Calculated properties

Ta(NtBu)(NEt2)3 adsorbed on 4H-SiC(0001), with one H on each top Si atom, coverage 0.64 per nm², intact
functional: ωB97M-V//r²SCAN+rVV10
remark: not checked against measurements
binding energy to the surface (negative if bound): -1.00 eV

a-GaZnO (Ga:Zn = 5:1), pristine structure from quench run 5
functional: HSE06 ΔSCF on r²SCAN geometries
remark: such values missed their lab check; a learned potential made the glass
offset of the mean oxygen 1s minus gallium 2p binding-energy difference from the crystalline beta-Ga2O3 value: -0.09 eV
change in the mean O 1s − Zn 2p binding energy difference relative to crystalline ZnO: 0.06 eV

gas-phase dissociation Co(MeCp)(C4H6) → Co(MeCp) + 1,3-C4H6, ligand: butadiene
functional: ωB97M-V//ωB97X-D3(BJ)
remark: not checked against measurements
0 K bond dissociation energy: 2.29 eV

ZrF4 (β polymorph), (100) surface, ligand transfer F* + Al(CH3)2(OCH3) → OCH3* + AlF(CH3)2, which hands OCH3 to a top Zr atom (originally bonded to 6 F), periodic surface cell, 1.54 nm² in area
functional: r²SCAN+rVV10
O-Zr distance of the newly formed bond in the product: 1.86 angstrom

o-HfO2 (Pca21, #29), F_O-N_O, charge +1, spin 1/2, on the O site with 3 Hf at a mean 2.10 Å and the O site with 3 Hf at a mean 2.10 Å, about C1 symmetry, nucleus: O with 3 Hf at 2.03 to 2.15 Å, 2.81 Å from the atom with the most spin
functional: PBEsol on HSE06 geometries
remark: the electron may be partly the host's own
isotropic ¹⁷O hyperfine constant A_iso: -8.33 MHz
¹⁷O anisotropic HFCC A_aniso (A∥ = A_iso + 2A_aniso): -4.58 MHz
nuclear quadrupole coupling constant of ¹⁷O: 1.70 MHz
site spin magnetisation (Voronoi-cell integration): 0.028 electrons

bilayer of GaSe-type Ga2SeTe (Te-Ga-Ga-Se from the bottom) on SnSe2 in AbC BccB stacking, stacking listed bottom to top, anions in uppercase, layers strained to a common in-plane lattice constant
functional: HSE06-D3(BJ) on r²SCAN+rVV10 geometries
remark: not checked against measurements; sensitive to the layer spacing, which this method didn't relax
energy relative to AbC AbbA stacking: 8.17 meV per unit cell

a 5-atom Fe cluster on monolayer WS2, lowest form found, unreacted with the surface
functional: rev-vdW-DF2
remark: the same calculation in r2SCAN+rVV10 missed its lab check; rests on an intact structure that is metastable against reacting with the surface
splitting energy into 3-atom + 2-atom adsorbed clusters: 2.57 eV

reaction Ti(N(CH3)2)2Cl2* → Ti(N(CH3)2)2Cl* + Cl* on Al-terminated γ-TiAl(110) precovered with 6.6 H per nm², slab area 1.37 × 10⁻¹⁴ cm² per cell
functional: harmonic transition-state theory on RPBE//rev-vdW-DF2
remark: counts from the reactant's rearranged layer; may be too fast, as any rise to the separated fragments isn't counted
log10 of the reactive sticking coefficient at 300 °C, neglecting site blocking by the layer: -7.0

a-GeSe, reaction Ge-Ge + HCl → Ge-Cl + H-Ge of one molecule with one Ge-Ge bond, one 2.6 Å site chosen for a low transition-state energy, attacked Ge having 3 Se and 1 Ge nearest neighbours, leaving Ge having 2 Se and 1 Ge, at angles of 92° and 93° to the bond
functional: PBE0-D3(BJ) on r²SCAN+rVV10 geometries
remark: the same calculation in r2SCAN+rVV10 missed its lab check on reaction energies; a learned potential made the glass; the attacked bond doesn't fully break
ΔE_rxn (vs. free molecule + empty glass, negative = favourable): 0.33 eV

unsupported 8-cation-layer (011) slab cleaved from ferroelectric o-Hf0.5Zr0.5O2 (Pca21), 1 O²⁻ per 75 Å² in excess on the positive surface with an equal deficit on the negative surface, 1×2 cell, Hf and Zr occupying alternate planes, polar along c
functional: PBEsol on r²SCAN+rVV10 geometries
remark: not checked against measurements; the bare film is only metastable
energy change relative to the bare film per pair of surface charges added (negative = favorable): -1.179 eV

a-GaZnO (Ga:Zn = 1:2), O atom (neighbours Zn at 1.95 Å (which has 4 O), Zn at 1.98 Å (4 O), Zn at 2.01 Å (4 O), Zn at 2.02 Å (3 O); 3.26 Å from the defect) at an O vacancy (charge 0; the missing O was bonded to 4 Zn; nearest metals Zn at 1.5 Å, Zn at 1.6 Å, Zn at 1.9 Å, Zn at 2.2 Å and Zn at 3.1 Å), 1 eV broadening applied, energy calibrant: measured ZnO peak
functional: r²SCAN with half a core hole
remark: such values missed their lab check; a learned potential made the glass
O K-edge absorption threshold (taken at a cross-section of 0.25 Mb): 531.65 eV
O K-edge absorption centroid position in the 528–548 eV window: 538.64 eV
energy position of peak 1 of 2 in the O K-edge X-ray absorption near-edge structure: 535.8 eV
O K-edge absorption peak energy (2nd of 2 peaks): 542.6 eV

cubic GaAs, O_As-H_i, charge +1, spin 1/2, about Cs symmetry, nucleus: As with 4 Ga at 2.45 Å, 6.09 Å from the atom with the most spin, mean of 2 alike
functional: DD-PBE0 on HSE06 geometries
remark: this charge is never the stable one; the sign means little, as η is near 1
⁷⁵As nuclear quadrupole coupling constant: -4.10 MHz